Calculated properties

r2SCAN meta-GGA predicts that the (101) surface of CoCuSn4 [P4/mmm] (7.2 Å film) has a ⟨d<sub>NN</sub>⟩ of 2.656 Å, a film thickness measured between the outermost atomic centers of 5.507 Å and a minimum interatomic distance of 2.607 Å.